Computed values

r2SCAN+rVV10 run on Cu1 Te3 Y4(010) surface (Cmmm) finished: surface energy = 0.74 J/m2
DD-r2SCANH with spin-orbit coupling run on Cd2 Se3 Zn1 (Cmc2₁) finished: excess of the least direct gap over the band gap by DD-r2SCANH = 0.00 eV
DFT-r2SCAN run on In1 K3 P2 (Ibam) finished: volume = 31.5 Å³/atom
DFT-r2SCAN run on Hf2 Pd3 Zn1(110) surface (P4mm) finished: adsorption energy of whole H2S in r2SCAN = -0.80 eV
DFT-r2SCAN run on TbAsTe (Pnma) finished: elongation of the equilibrium shape = 1.02, flatness of the equilibrium shape = 2.635, share of the equilibrium shape on its main form of face = 55 %, mean surface energy of the equilibrium shape = 0.38 J/m², formation energy of a 5 nm particle = -1.247 eV per atom, sphericity of the equilibrium shape = 0.74
DFT-r2SCAN run on Mg31 P32 Ru32 Sn1 (Cm) finished: volume = 14.6 Å³/atom
DFT-HSE06 run on CuC₃N₃H₄Br (P1̄) finished: theoretical least direct gap = 3.92 eV
DFT-HSE06 run on SrFeSbO5 (Pbam) finished: theoretical band gap = 3.03 eV
DFT-r2SCAN run on Ni2 Pt1 Si4 (Pnma) finished: magnetic moment = 0.00 μB/atom
DFT-HSE06 run on Cs1 Mg1 Tb1 Te3 (Cmcm) (remark: 4f levels left out) finished: theoretical band gap = 2.34 eV
DFT-r2SCAN run on L12 LaPd₃ (Pm3̄m), Hᵢ finished: binding energy of one added H atom = 0.09 eV, volume that one added H atom takes up = 4.2 Å³, change of the cell's net moment with one H atom added = 0.00 μB
r2SCANh run on Be8 Cd7 Ge16 Hg1 P32 (I4̄) finished: formation energy = -0.21 eV/atom
DFT-r2SCAN run on Ge1 Si1 Y1(061) surface (Cmcm) finished: surface energy = 0.81 J/m2
DFT-r2SCAN run on In1 Pt1(010) surface (C2/m) finished: surface energy = 1.09 J/m2
DFT-HSE06 run on trivanadium pentoxide (P2/c) finished: magnetic moment = 0.38 μB/atom
HSE06, as a correction to r2SCAN+rVV10 run on cadmium diarsenide(411) surface (I4₁22), against: water (remark: from the mean of two unlike faces) finished: ionisation energy by HSE06 = 5.26 eV, electron affinity by HSE06 = 4.33 eV
r2SCAN+rVV10 run on BaCo (R-3m) finished: density = 5.31 g/cm³, energy above competing phases = 259 meV/atom, cohesive energy = 3.35 eV/atom, states at Fermi level = 0.52 per eV per atom
DFT-r2SCAN run on Sc2WO6 (Pbcn) finished: volume = 11.5 Å³/atom
DFT-r2SCAN run on Y3Zn4Si4 (Immm), (013) surface finished: work function = 3.08 eV
DFT-r2SCAN run on Nb1 Si1 W1 (Pnma) finished: bulk modulus = 238 GPa
the study of a defect (r2SCAN, against HSE06's band edges) run on Ge1 P4 Si1 Zn2 (I4̄), Co_Si finished: defect's formation energy in mid-gap, under the growth that favours it = 1.61 eV, defect's formation energy in mid-gap on its cheapest site, under the growth that favours it = 1.61 eV
r2SCAN+rVV10, for its lowest face run on Bi1 La2 (I4/mmm) finished: surface energy = 0.77 J/m², work function = 2.44 eV
DFT-r2SCAN run on Lu2ZrO5 (Cmcm) finished: density = 7.19 g/cm³, energy above competing phases = 40 meV/atom, cohesive energy = 7.32 eV/atom
DFT-r2SCAN run on Co3 Fe2 Mn1(001) surface (P4/mmm) finished: adsorption energy of O by r2SCAN = -1.33 eV, adsorption energy of N by r2SCAN = -1.39 eV, adsorption energy of N less that of O by r2SCAN = -0.057 eV